Simulation summary

- cubic AlAs in F-43m, no. 216, As PKA, single 18.8 eV recoil along [0.32 -0.48 1] in a 144-atom cell at 0 K, 4-fold Al coordination, launched 26° from the vector to a bonded neighbour, initial line of flight passing 1.1 Å from the Al atom 2.2 Å ahead: r2SCAN molecular dynamics time at which the potential energy reaches its maximum 168.4 fs, PKA displacement magnitude Δr at maximum E_pot 4.05 Å, minimum Al–Al distance reached in the cell 2.40 Å, minimum Al–As distance reached in the cell 1.83 Å, minimum As–As distance reached in the cell 2.14 Å